First-principles data

Crystal; System; Method; Remark; Result
monoclinic ZrO2; nitrogen on the oxygen site, 3-coordinate O site, mean O–Zr bond length 2.09 Å, spin-only moments 1 μB (charge +2) and 0 μB (charge +1), charge +2 in a higher-lying local minimum; HISS; "one charge is never the lowest (negative U); such values missed their lab check"; "relaxation energy (charge +2, from the geometry of charge +1) 1.45 eV; Huang Rhys factor (charge +2, from the geometry of charge +1) 29; effective phonon energy (charge +2, along the +2/+1 configuration coordinate) 45 meV; relaxation energy (charge +1, from the geometry of charge +2) 1.44 eV; Huang Rhys factor (charge +1, from the geometry of charge +2) 28; effective phonon energy (charge +1, along the +2/+1 configuration coordinate) 47 meV"
Zr adatom on freestanding 1H-MoS2 (monolayer) with one Mo atom substituted by Re; saddle-point geometry for through-sheet diffusion; r²SCAN+rVV10; -; "distance from the sheet's mid-plane 0.77 Å; Bader charge of Zr 1.78 e; Hirshfeld moment of Zr 0.06 μB; net spin moment 1 μB; shortest Zr-S distance 2.35 Å; shortest Zr-Re distance 2.53 Å"